Simulation summary

DFT-r2SCAN run on tetragonal intermetallic Mg3Sc2Os (P4/mmm, No. 123) finished: lowest zone-centre optic mode frequency (negative when imaginary) = 93.13 cm^-1
DFT-PBEsol run on Ba2Ag2SeTeF2 (P4mm) finished: lowest zone-centre optic mode frequency (negative when imaginary) = 43.93 cm^-1